Computed values

PBEsol gives Mg3PtAu2 (P4/mmm) a lowest Γ-point phonon frequency excluding acoustic modes (imaginary reported as negative) of 60.92 cm-1.